Simulation summary

r2SCAN + a Boltzmann size-effect model run on Ga1 Pt1 Sc1 in Pnma, No. 62, single-crystalline, (001) top surface, I ∥ [010], specularity parameter p = 0 at all surfaces (remark: not checked against measurements; its bulk resistivity comes from a calculation that missed its lab check) finished: square-wire resistivity at 295 K and 5 nm linewidth = 51.0 μΩ·cm, square-wire resistivity at 295 K and 10 nm linewidth = 38.7 μΩ·cm, square-wire resistivity at 295 K and 20 nm linewidth = 32.7 μΩ·cm
PBE0-D3(BJ) on r2SCAN+rVV10 geometries run on glassy Na2Si2O5, one H2 molecule, at one cell's bottleneck, in a ring of 2 Na, 3 Si and 5 O atoms, centred 1.74 Å from the nearest atom of the undisturbed glass, closest contact H to O 2.01 Å (remark: not checked against measurements; a learned potential made the glass; bonds of the glass change) finished: permeation activation energy EP (maximum along the most favorable pathway through the glass, measured from the free gas) = 0.58 eV, bottleneck energy of the easiest diffusion path through the glass, relative to the most stable site = 0.75 eV
harmonic transition-state theory on RPBE//rev-vdW-DF2 run on the reaction MoO2F2* → MoOF2* + O* on Mo(110) precovered with 10.7 CO per nm², 1.12 nm² cell (remark: the layer rearranges into a higher form than its reference, and a lower one may exist; any barrier to entering the layer is left out; may be too fast, as any rise to the separated fragments isn't counted) finished: log10 of the reactive sticking probability at 300 °C, assuming no blocking by the layer = -19.8
DD-r2SCAN run on beta-gallium oxide in C2/m, No. 12, pair made of Ge incorporated on the Ga sublattice and Fe incorporated on the Ga sublattice, lowest-energy configuration for each charge state (remark: the pair may not be bound; the supercell may bias an open shell's anisotropy; not checked against measurements) finished: P_min (q = +2, EF at VBM), lowest principal value of the elastic dipole tensor Pij (P > 0 for expansion) = -3.6 eV, intermediate principal value of the elastic dipole tensor (positive = expansive) for charge state +2, Fermi level at the VBM = -2.9 eV, largest eigenvalue of the defect force-dipole tensor at charge +2, with the Fermi level at the valence band edge (positive when the defect expands the lattice) = 2.8 eV
RPBE//rev-vdW-DF2 run on the reaction MoBr* → Mo* + Br* on Mo/Si-terminated tetragonal MoSi2(110) (remark: this method puts whole depositions too far uphill) finished: reaction energy with each species adsorbed separately = 0.83 eV
DFT (r2SCAN) run on non-crystalline In-Zn oxide of metal composition In:Zn = 1:2, In atom (bonded to 6 O; 2.62 Å from the defect) at two interstitial H from a split H2 (charge 0; as one H on metal and a hydroxyl; the metals nearest to either H are Zn at 1.6 Å, Zn at 2.4 Å, Zn at 2.4 Å, Zn at 2.5 Å and In at 2.6 Å) (remark: not checked against measurements; a learned potential made the glass; with the core hole its sign may differ) finished: initial-state In 1s core-level binding energy shift relative to the In average in the defect-free film = -0.13 eV, defect-induced initial-state shift in the In 1s binding energy of the same atom = 0.17 eV
r2SCAN on r2SCAN+rVV10 geometries run on hydrogenated amorphous silicon-carbon alloy (a-SiC:H) with 42 at.% H (model composition Si40C44H60), reaction Si-Si + H2S → Si-SH + H-Si of one molecule with one Si-Si bond, at one 2.21 Å bond picked for a low transition state, with the attacked Si bonded to 1 H, 2 C and 1 Si, and the leaving Si to 3 C and 1 Si at angles of 88°, 100° and 115° to the bond (remark: barely checked against measurements; the glass is a bond-switching model; other bonds change too; probably about 0.2 eV too low, to judge by coupled cluster on molecules; the attacked bond doesn't fully break) finished: ETS (vs. free gas + empty glass) = 1.48 eV, activation energy Ea from the lowest-energy pre-reaction state at the bond = 1.09 eV
r2SCAN+rVV10 run on orthorhombic Sb2Se3 in Pnma, interstitial Li (remark: this charge state isn't settled) finished: Q_Bader(Li), q = -1 = 0.87 e
hybrid DFT (HSE06) run on m-zirconia, pair made of Ta incorporated on the Zr sublattice and Ge incorporated on the Zr sublattice, charge 0, spin 1/2, about C1 symmetry, nucleus: Ta with 7 O at 1.96 to 2.25 Å, part of the defect, 3.89 Å from the atom with the most spin (remark: transition-metal guests' couplings missed their lab check; this charge is never the stable one; the PAW potential made test molecules' isotropic parts too large; the isotropic part lacks core polarization; in a test radical the isotropic part was over 25% off the all-electron value) finished: A_iso(¹⁸¹Ta) = -10.4 MHz
hybrid DFT (HSE06) run on rutile titanium dioxide in P42/mnm, No. 136, Ir incorporated on the Ti sublattice, charge +3, spin 1, about D2h symmetry, nucleus: Ti with 6 O at 1.84 to 2.10 Å, 3.08 Å from the atom with the most spin, mean of 2 alike (remark: not checked against measurements; the ground state is unsure) finished: quadrupole coupling constant eQV_zz/h for titanium-47 = 12.5 MHz, η = 0.15
DFT (r2SCAN) run on CoSi (cobalt monosilicide) in P213, No. 198, B20 structure, shear on the (001) plane in the [100] direction, all other stress components relaxed to zero finished: minimum eigenvalue of the acoustic tensor at 17.5% shear strain = 18.4 GPa
r2SCAN+rVV10 run on Co_3 cluster on α-cristobalite SiO2(101) (4.9 NH2/nm²), lowest-energy 2D structure, lying flat (remark: may include a change of the surface itself; the surface is metastable, as it has a lower form; the flat form isn't level) finished: shortest Co-Co bond length in the cluster = 2.24 Å, nearest-neighbor distance to a surface N atom = 2.06 Å, sum of the Bader charges of the cluster atoms = -0.02 e, total Hirshfeld spin moment of the cluster = 6.8 μB, cluster–substrate binding energy excluding the relaxation of the detached cluster (positive = bound) = 2.02 eV
hybrid DFT (HSE06) run on α-Al2O3 in R-3c, Hf on Al's site next to a vacancy of Al, charge -1, spin 1/2, about C1 symmetry, nucleus: Al with 6 O at 1.84 to 1.99 Å, 1.99 Å from the atom with the most spin (remark: the isotropic part lacks core polarization) finished: smallest-magnitude principal value of the ²⁷Al hyperfine tensor = -10.1 MHz, principal ²⁷Al hyperfine coupling of second-largest magnitude = -12.9 MHz, largest-magnitude principal value of the ²⁷Al hyperfine tensor = -13.1 MHz
rev-vdW-DF2 run on a 2-atom Sn cluster on monolayer MoTe2, lowest form found, unreacted with the surface (remark: the same calculation in r2SCAN+rVV10 missed its lab check) finished: energy gain per atom on clustering of isolated adatoms (positive if clustering is favorable) = 0.86 eV, single-atom removal energy, referenced to an isolated adatom on the surface = 1.73 eV
DFT (r2SCAN) run on amorphous phase of In-Ga-Zn-O with 3:1:1 cation stoichiometry, O atom (bonded to 4 In; 3.44 Å from the defect) at an O vacancy holding two H (charge +2; as one H on metal and a hydroxyl; the missing O was bonded to 1 In and 2 Ga; nearest metals Ga at 1.9 Å, Ga at 2.2 Å, In at 2.8 Å, In at 3.4 Å and In at 3.5 Å) (remark: such values missed their lab check; a learned potential made the glass) finished: electric quadrupole coupling constant C_Q of the O-17 nucleus = 1.50 MHz, quadrupole asymmetry parameter η = 0.68
DFT (r2SCAN) run on Mn diffusion along the Σ5 (310)[001] symmetric tilt grain boundary in fcc Ir (remark: this method missed its lab check; may depend on the cell's width) finished: Em of the Mn interstitial/interstitialcy along [001] = 1.14 eV
RPBE ΔSCF on r2SCAN+rVV10 geometries run on clean TiN(100), surface Ti atom (bonded to 5 N, and to S of the adsorbate; level with the adsorbate-free surface's top heavy atom) beside reacted SOCl2 (split into OS (on Ti) and 2 × Cl (on Ti)), surface coverage 0.86 nm⁻² (remark: its lab check passed, but had no case like this; other products may be lower) finished: XPS chemical shift of Ti 2p3/2 from the substrate component = 0.22 eV
r2SCAN + one-dimensional multiphonon theory with HSE06 coupling run on InGaZnO4 (IGZO) in P2/m, No. 10, pair made of an O interstitial and Hf incorporated on the In sublattice, ordered-cation cell, In site, coordination number 6 (O), d_avg = 2.19 Å, M = 1 μB (q = +2), M = 0 μB (q = +1) (remark: one charge would lose its carrier to a band; other routes probably dominate; such values missed their lab check badly, and real capture can be far faster) finished: direct multiphonon-emission cross section for conduction-band electron capture at 300 K, q = +2 = 5.9e-20 cm²
BEEF-vdW on rev-vdW-DF2 geometries run on pristine (111) facet of Rh, ordered monolayer of the sulfonic acid C18H38O3S (R-SO3H → RSO3* + ½ H2, R = octadecyl), Γ = 3.22 molecules nm⁻², 1/cell (remark: not checked against measurements) finished: reaction energy per molecule relative to the uncoated surface and gas-phase molecules (negative = favorable) = -1.94 eV, bare-surface work function Φ0 = 5.37 eV
RPBE//r2SCAN+rVV10 run on H/Si(001)-(2×1), H-covered everywhere but the reaction site, reaction Ge2H5* → GeH* + GeH4(g) (elimination from an adsorbed fragment; the group's GeH3 leaves with one of its own H atoms) at the two atoms of one dimer (Si-Ge2H5 and Si-H), cell cross-section 2.36 nm² parallel to the surface (remark: not checked against measurements; the saddle covers only part of the step) finished: activation barrier, largest rise from a minimum to a saddle = 1.55 eV
DD-PBE0 on HSE06 geometries run on 4H-SiC in P63mc, interstitial Au, 4H polytype, charge +2, spin 1/2, about Cs symmetry, nucleus: C with 4 Si at 1.86 to 1.89 Å, 2.85 Å from the atom with the most spin, mean of 2 alike finished: isotropic HFCC for ¹³C = 9.87 MHz, dipolar ¹³C hyperfine coupling constant T (A∥ = a_iso + 2T) = 5.10 MHz, N↑ − N↓ in the atom's Voronoi cell = 0.045 electrons
ωB97X-V run on intermediate in the gas-phase formation of WH2Cl3 and BH2Cl from WHCl4 and BH3 via ligand exchange, doublet, with both the old and the new bonds, off the path finished: r(W–B) for the extra bond linking the two reactants = 2.64 Å, Mayer bond order of the additional W–B bond between the two reactants = 0.20, sum of Hirshfeld atomic charges Σq over the fragment from reactant 1 = 0.15 e, net spin population (α − β) on the first reactant moiety = 1.00
optB86b-vdW on r2SCAN geometries run on Al1 Ir1 in Pm-3m, No. 221, Y diffusion by exchange with a vacancy, Al-site substitutional–vacancy pair, vacancy also on the Al site (remark: the same calculation in r2SCAN missed its lab check) finished: Ea for diffusion at constant cv = 2.11 eV
DFT (r2SCAN) run on rock salt GaN with Li on 12.5% of the cation sites and Si on 25% of the cation sites, stress-free, one quasi-random Ga30Si12Li6N48 cell (remark: the same calculation in r2SCAN+rVV10 missed its lab check) finished: ΔE vs. wurtzite (B4) = 724.1 meV per formula unit
DD-RSH-CAM run on Al1 In1 P2 in P-4m2, No. 115, Au incorporated on the Al sublattice (remark: this charge state isn't settled) finished: nearest-neighbor Au-P distance (charge state +1) = 2.39 Å, Au off-site displacement, q = +1 = 0.18 Å, nearest-neighbor Au-P distance (charge state 0) = 2.43 Å, Au off-site displacement, q = 0 = 0.03 Å, nearest-neighbor Au-P distance (charge state -1) = 2.45 Å, Au off-site displacement, q = -1 = 0.04 Å
DFT (LDA) run on wurtzite AlN with Ga on 4.17% of the cation sites and Gd on 4.17% of the cation sites, stress-free, one quasi-random Al44Ga2Gd2N48 cell (remark: the same calculation in r2SCAN+rVV10 missed its lab check) finished: ion-clamped dielectric constant perpendicular to c = 4.70, high-frequency dielectric constant parallel to the c axis = 4.88
LAK on r2SCAN geometries run on amorphous Ga-Zn oxide (Ga:Zn = 2:1), O atom (bonded to 3 Ga; 3.86 Å from the defect) at interstitial H (charge -1; as a hydroxyl; nearest metals Ga at 2.4 Å, Zn at 2.5 Å, Zn at 2.7 Å, Ga at 3.2 Å and Ga at 3.2 Å) (remark: such values missed their lab check; a learned potential made the glass; metals trap two of the electrons) finished: electric quadrupole coupling constant C_Q of the O-17 nucleus = 6.48 MHz
DD-r2SCAN run on HfZrO4 (HZO) in Pc, No. 7, pair made of Ti incorporated on the Hf sublattice and La incorporated on the Hf sublattice, atomically ordered alloy, global-minimum geometry for each charge state q (remark: the pair may not be bound; the supercell may bias an open shell's anisotropy; not checked against measurements) finished: strain derivative of the defect formation energy, dE_f/dε, for biaxial tension in the (001) plane, q = -3, EF at the VBM = -271 meV/%, linear coefficient of E_f(ε) for uniaxial stress in the [100] direction, ε > 0 in tension, charge state -3, εF at the VBM = -16 meV/%
DFT (r2SCAN) run on amorphous In-Ga oxide (In:Ga = 1:2), O atom (bonded to 2 In and 2 Ga; 3.38 Å from the defect) at interstitial H (charge -1; as H on metal; nearest metals Ga at 1.6 Å, In at 2.1 Å, Ga at 2.8 Å, Ga at 2.8 Å and Ga at 2.8 Å) (remark: such values missed their lab check; a learned potential made the glass; usually not the lowest form at this charge; the sign means little, as η is near 1) finished: electric quadrupole coupling constant C_Q of the O-17 nucleus = 2.30 MHz, quadrupole asymmetry parameter η = 0.93
DFT (r2SCAN) run on amorphous phase of In-Ga-Zn-O with 2:3:1 cation stoichiometry, O atom (bonded to 2 Ga and 1 Zn; 2.95 Å from the defect) at interstitial H (charge -1; as H on metal; nearest metals Ga at 1.6 Å, Ga at 2.3 Å, Ga at 2.5 Å, Ga at 2.7 Å and Ga at 3.0 Å) (remark: not checked against measurements; a learned potential made the glass; usually not the lowest form at this charge; without the cell's charged background, about 0.2 eV higher per unit of positive charge; with the core hole its sign may differ) finished: initial-state O 1s core-level binding energy shift relative to the O average in the defect-free film = -0.01 eV, defect-induced initial-state shift in the O 1s binding energy of the same atom = -0.14 eV
DFT (r2SCAN) run on Ga on Si's site near the interface of pseudomorphic Si0.75Ge0.25 on Si(001), 2.1 Å into the Si0.75Ge0.25 from interface 1, at a site bonded to 4 Si, Fermi level at the VBM of Si0.75Ge0.25, against α-Ga and Si (remark: one site in one model; not checked against measurements) finished: formation energy (q = -1) = 0.55 eV
ωB97M-V//ωB97X-D3(BJ) run on gas-phase oxidative addition NbHCp2 + CH3OH → NbH2(CH3O)Cp2 (remark: this method missed its lab check on activation energies) finished: 298 K activation enthalpy for the singlet channel measured from the separated-reactant asymptote = 27.1 kJ mol⁻¹